DFT results

| Compound | Space group | System | Functional | Remark | Result |
|---|---|---|---|---|---|
| (101̄0) surface of AlN with one NH₂ group bonded to each outermost aluminum and one hydrogen atom to each outermost nitrogen | - | band of the Al-N stretch of NH2 bonded to Al and Hf (mixed with the antisymmetric Al-N stretch of NH bonded to three Al; one mode per cell) at the reacting site after the step N-H* + HfCl4 → N-HfCl3* + HCl, supercell cross-section 0.9 nm² | rev-vdW-DF2 | the product may have lower forms | mean bond distance of the stretching bonds 1.915 Å |
| otherwise H-terminated Si(001)-2×1 | - | gain peak (mostly the symmetric Si-H stretch of SiH3 bonded to Si) in the infrared difference spectrum (after less before, reacting groups only, field normal to the surface, 20 cm-1 line width) of the step SiH3Cl(g) → SiH3* + Cl* (at the two atoms of one dimer (bare Si and bare Si)), supercell cross-section 2.4 nm² | r²SCAN+rVV10 | not checked against measurements; the product may have lower forms | IR band strength gained per cell, quoted for a single line with the same peak height 19 km/mol |
| Si-Si bond oxidation by H₂O₂ in water (silicon cluster model Si(OH)₃-SiH₂SiH₃) | - | stepwise oxidation mechanism, 3 additional explicit waters, etchant concentration 1 mol/L | PBE0-D3(BJ)/SMD//B3LYP-D4 | this method missed its lab check; the change with temperature is unreliable | log10 of the pseudo-first-order Eyring rate constant per bond in s⁻¹ at 80 °C and 1 mol/L etchant -1.8 |
| Rh | #225 | substitutional Sb | PBEsol on r²SCAN geometries | not checked against measurements | dissolution energy of Sb, referenced to bulk Sb -0.46 eV |
| amorphous GaZnO_x (Ga/Zn = 1/1) | - | Zn atom (bonded to 4 O; 3.81 Å from the defect) at an O vacancy holding one H (charge -1; as H on metal; the missing O was bonded to 2 Ga and 1 Zn; nearest metals Ga at 1.2 Å, Ga at 1.7 Å, Zn at 2.7 Å, Ga at 3.5 Å and Zn at 3.6 Å) | HSE06 on r²SCAN geometries | such values missed their lab check; a learned potential made the glass; metals trap two of the electrons | ⁶⁷Zn quadrupole coupling C_Q (eQV_zz/h) 18.8 MHz |
| TaN | #187 | Ga substituting for Ta, rich limits from the elemental reference phases or the onset of spontaneous vacancy formation, neglecting secondary compound phases | optB86b-vdW on r²SCAN geometries | not checked against measurements | solution energy of Ga under Ta-rich conditions, relative to bulk Ga 4.03 eV; solution energy of Ga under N-rich conditions, relative to bulk Ga 1.36 eV |
| bare m-ZrO₂(1̄11) surface | - | surface Zr atom (bonded to 6 O, and to Cl of the adsorbate; 1.1 Å below the adsorbate-free surface's top heavy atom; one of 2 alike) beside intact adsorbed TaCl5, areal coverage of 0.75 per square nanometer | HSE06 ΔSCF on r²SCAN+rVV10 geometries | its lab check passed, but had no case like this; its calibration, in a metal, may not carry over; less sure for a transition metal in a compound | Zr 3d5/2 BE (vs. E_vac of the adsorbate-free surface, one-point calibration to experiment) 186.86 eV |
| bare Mo(110) | - | band of the C-H stretch of CH bonded to two C and O (one mode per cell) at the reacting site after the step AlMe2(OiPr) → AlMe(OiPr)* + Me*, 1.1 nm² cell | DFT (PBEsol) | such values missed their lab check in r2SCAN+rVV10; the product may have lower forms | harmonic normal-mode frequency 2634 1/cm |
| diamond (C) | - | defect pair of substitutional S and substitutional Mg, charge -1, spin 1/2, about Cs symmetry, nucleus: C with 3 C at 1.52 to 1.54 Å and 1 S at 1.71 Å, 1.71 Å from the atom with the most spin, mean of 2 alike | PBEsol on HSE06 geometries | this charge is never the stable one; probably depends on the cell's size | carbon-13 contact hyperfine coupling 28.1 MHz; ¹³C anisotropic hyperfine parameter b (A∥ = a + 2b) 0.76 MHz; net unpaired spin inside the atomic Voronoi polyhedron 0.017 electrons |
| loss of H⁺ from [Co(C₆H₆O₇)(H₂O)₃]⁺ to give [Co(C₆H₅O₇)(H₂O)₃] in water | - | ligand, in any protonation state: citrate | r²SCAN-D4/SMD//B3LYP-D4 with 12 explicit outer waters | the same calculation in ωB97M-V/SMD missed its lab check; the method's mean absolute error on like measurements is 2.6 log units; a species may have a lower form | negative base-10 logarithm of the acid dissociation constant at 25 °C -1.9 |
| CH₂CCH adsorbed on the Ir(100) surface | - | - | rev-vdW-DF2 | - | nearest surface Ir distance from adsorbate C 2.06 Å; d_max(C-H) within the adsorbate 1.10 Å; r_max(C–C), adsorbate-internal bonds 1.45 Å |
| gas-phase ligand-exchange TS for SiH(OCH₃)₃ + BH₃ → SiH₂(OCH₃)₂ + BH₂OCH₃ | - | reaction path with spin multiplicity 1 | ωB97X-D3(BJ) | - | imag. freq. (abs. value) 132 1/cm; Si···B separation in the additional bonding contact between the reactants 2.37 Å; Mayer bond order (MBO) of the additional Si–B bond linking the reactants 0.22; Hirshfeld partial charge summed over the first reactant's atoms 0.12 e |
| HfO2/SiO2 on Si0.75Ge0.25(001) strained to Si | - | Si atom (bonded to 3 O at 1.59 to 1.90 Å and 1 Si at 2.35 Å; bonded to the added O; at the Si0.75Ge0.25/SiO2 interface at the channel's upper face) at a Si dangling bond (backed by one Ge, one O and one Si) with added O (charge +1; 0.2 Å into the Si0.75Ge0.25 from the Si0.75Ge0.25/SiO2 interface at the channel's upper face) in a stack | r²SCAN ΔSCF on HSE06 geometries | atoms' shifts narrowly missed their lab check; one small model of the interface; the alloy is an ordered stand-in; the defect has rebonded away from its first site; the frozen core made Si's shifts 12% too large in test molecules | EB(Si 2p) − ⟨EB⟩(Si 2p inside defect-free Si₀.₇₅Ge₀.₂₅) 3.00 eV |
| luzonite Ga₃AlAs₄ | #215 | Rh substituting for Ga, chemically ordered alloy | r²SCAN with HSE06 band edges | a charge may not be stable | most positive stable charge 2 e; lowest value of q among the stable charge states -2 e |
| substitutional B on the C site with added H near the SiO₂/4H-SiC{0001} interface | - | 3.8 Å inside 4H-SiC from interface 1, SiO₂/4H-SiC on the (0001) Si face | r2SCAN meta-GGA | one site in one model; not checked against measurements | H trapping energy relative to the H interstitial 7.0 Å into 4H-SiC (positive = bound), EF = EV of 4H-SiC 1.27 eV; binding energy (positive if bound) relative to interstitial H 7.0 Å into the 4H-SiC, Fermi level at mid-gap of 4H-SiC 1.66 eV |
| reaction SiH3CH3* → CH3* + SiH3* on Ni/Si-terminated NiSi(111) precovered with 1.9 dmap per nm² | - | 1.54 nm² cell, dmap: 1-dimethylamino-2-propoxide | RPBE//rev-vdW-DF2 | an adsorbed state may be short-lived; the layer has a lower arrangement that the search missed; a lower path, on which other bonds change too, may exist; the reactant is unbound in this method, so this means little | ETS − EIS, with the adsorbed reactant as initial state 2.57 eV |
| amorphous form of Ga₂O₃ | - | O atom (bonded to 3 Ga; 3.97 Å from the defect) at an O vacancy (charge +2; the missing O was bonded to 4 Ga; nearest metals Ga at 2.1 Å, Ga at 2.2 Å, Ga at 2.3 Å, Ga at 2.5 Å and Ga at 3.4 Å) | LAK on r²SCAN geometries | such values missed their lab check; a learned potential made the glass | nuclear quadrupole coupling constant C_Q of ¹⁷O 4.45 MHz |
| alpha-Al₂O₃ | - | defect pair of an interstitial H atom and Zn substituting for Al, lowest-energy configuration for each charge state | HSE06 hybrid DFT | the supercell may bias an open shell's anisotropy; not checked against measurements | E_f(strained) − E_f(unstrained) for q = +1 at EF = E_VBM, hydrostatic ΔV/V0 = -1.5% 212 meV; E_f(strained) − E_f(unstrained) for q = +1 at EF = E_VBM, hydrostatic ΔV/V0 = +1.5% -211 meV; E_form(ε_biax = -2%) − E_form(ε_biax = 0), (001) plane, q = +1, EF = EV 531 meV; E_form(ε_biax = +2%) − E_form(ε_biax = 0), (001) plane, q = +1, EF = EV -346 meV; ΔE_form (-1% strain, uniaxial stress ∥ [100], q = +1, EF at VBM, most stable orientation) 74 meV; ΔE_form (+1% strain, uniaxial stress ∥ [100], q = +1, EF at VBM, most stable orientation) -100 meV |
| 5-atom Mg cluster on the bare (001) surface of tetragonal, β-Mo₂N-type W₂N | - | unreacted with the surface | r²SCAN+rVV10 | this method missed its lab check; a larger cell may hold a lower, longer shape; the program warned about an electronic state; the slab's magnetism may be an artefact; the surface is metastable, as it has a lower form | energy of the heaped or upright form relative to the flat-lying form 1.40 eV |
| Ga vacancy with added H near the interface of amorphous SiO2 on β-Ga2O3(-201) | - | site 2.5 Å deep in the β-Ga₂O₃ layer from interface 1 | HSE06 hybrid DFT | one site in one model | net magnetic moment (spin only) in charge state -2 0.00 μB; H–O bond length, the shortest bond of the H atom, in charge state -2 0.984 Å; atomic charge of H in the intrinsic atomic orbital basis, charge state -2 0.40 e |
| gaseous VPhCl3⁺ | - | cation of: trichloro(phenyl)vanadium | ωB97M-V//ωB97X-D3(BJ) | - | 2S+1 (ground state) 1 |
| amorphous InGaO_x (In/Ga = 1/2) | - | O atom (bonded to 2 In and 2 Ga; 3.81 Å from the defect) at an O vacancy with two H 3.5 and 4.1 Å away (charge 0; as two H on metals; the missing O was bonded to 1 In and 2 Ga; the metals nearest to the vacant site are Ga at 2.0 Å, In at 2.0 Å, Ga at 2.3 Å, In at 3.0 Å and In at 3.5 Å) | r2SCAN meta-GGA | such values missed their lab check; a learned potential made the glass | nuclear quadrupole coupling constant C_Q of ¹⁷O 0.98 MHz; asymmetry parameter of the nuclear quadrupole interaction 0.67 |
| zinc-blende GaAs | #216 | Cu substituting for Ga, μ_tot(q = -1) = 1 μB, μ_tot(q = -2) = 0 μB | HISS | such values missed their lab check | classical (Franck-Condon) emission energy for radiative electron capture at charge -1 1.00 eV; E_opt (vertical), electron photoionization to the conduction band from charge -2 1.24 eV; vertical emission energy for radiative hole capture at charge state -2 0.48 eV; vertical photoionization energy for hole emission from charge state -1 0.72 eV |
| 4H-SiC(112̄0) with 14.9 S per nm² adsorbed onto the initially bare surface | - | 1.07 nm^2 surface supercell | r²SCAN+rVV10 | a rebuilt layer, which a real surface needn't reach; from a provisional projection | initial-state average ICOHP of the back bonds to Si left unbroken, for surface C that gains 1 added S neighbours -8.77 eV; mean ICOHP of the intact C–Si back bonds after modification, for surface C bonded to 1 added S -6.48 eV |
| atomic silicon adsorbed on the aluminum-terminated (110) surface of Al₃Ti | - | Si at its most stable site, 1.4 atoms/nm² | rev-vdW-DF2 | metastable, as a structure with a displaced host atom lies lower | height h of Si above the top atoms of the bare surface 0.93 Å; minimum Si–Al interatomic distance 2.45 Å; Si Bader charge -1.42 e |
| oxygen vacancy near the interface of (110)-oriented In₀.₅Ga₀.₅As with Al₂O₃ | - | 2.5 Å into the amorphous Al2O3 from interface 2, the lower (110) face of In0.5Ga0.5As against Al2O3, at a site bonded to 3 Al | HISS | one site in one model; shallow levels aren't counted; includes a wider rearrangement of the stack; a lower structure may be missing | equilibrium trap charge state with the Fermi level at Ev of In₀.₅Ga₀.₅As 2 e; stable charge state at the CBM of In₀.₅Ga₀.₅As 0.00 e |
| free-standing (1̄11) slab of monoclinic (P21/c) Hf₀.₅Zr₀.₅O₂ with 6 cation layers | - | alternating Hf/Zr cation planes, unpassivated, 1 Ba_Hf + 1 V_O per 44 Å² surface cell, dopants in the subsurface (second) cation layer | one-shot HSE06 on r²SCAN+rVV10 orbitals and geometries | the same calculation in r2SCAN+rVV10 missed its lab check | ΔE_seg(Ba) relative to the central layer, negative favors segregation -0.229 eV per Ba |
| amorphous form of InGaZnO₄ | - | O atom (bonded to 2 In and 1 Zn; 3.61 Å from the defect) at an O vacancy (charge +2; the missing O was bonded to 2 Ga and 1 Zn; nearest metals Zn at 2.1 Å, Ga at 2.4 Å, Zn at 2.9 Å, Ga at 2.9 Å and In at 3.1 Å) | HSE06 on r²SCAN geometries | such values missed their lab check; a learned potential made the glass | nuclear quadrupole coupling constant C_Q of ¹⁷O 4.09 MHz |
| ZrN(100)-supported Sb_4 cluster (bare support) | - | lowest-energy structure found, unreacted with the surface | DFT (PBEsol) | the same calculation in r2SCAN+rVV10 missed its lab check; the program warned about an electronic state | ΔE for detaching one adatom to infinite separation on the surface 0.28 eV |
| polar orthorhombic (Pca21) Hf0.5Zr0.5O2 with Ta on 12.5% of the cation sites and N on 6.25% of the anion sites | - | stress-free, one quasi-random Hf14Zr14Ta4O60N4 cell, uniform polarization reversal with the polar and spacer layers swapping roles | DFT (PBEsol) | the same calculation in r2SCAN+rVV10 missed its lab check; another path to the same state is lower; real films switch at far lower fields | Ec,int from the path's maximum slope, forward direction 14.5 MV/cm; intrinsic Ec from the steepest slope of the path (backward) 10.1 MV/cm |
| SiMe3Cl adsorbed on bare tetragonal SrTiO3(001), SrO-ended | - | molecularly adsorbed at 0.83 per nm² | RPBE-D3//r²SCAN+rVV10 | not checked against measurements; the real surface's reconstruction is left out; at best metastable, as a reacted form is lower in r2SCAN+rVV10 | adsorption energy, defined as E(adsorbate/surface) − E(surface) − E(free adsorbate) -0.72 eV |
| the gas-phase ligand exchange Al(CH3CH(CH3)O)(CH3)2 + GeH4 → AlH(CH3)2 + GeH3OCH(CH3)2 | - | - | ωB97X-D3(BJ) | - | r_Al–H (new bond in product 1) 1.59 Å; Mayer bond order of the new Al-H bond in the first product 0.94; first product's Hirshfeld charge on aluminum 0.55 e; r_Ge–O (new bond in product 2) 1.78 Å; Mayer bond order of the second product's new germanium–oxygen bond 0.99; charge on the germanium centre in the second product by Hirshfeld partitioning 0.37 e |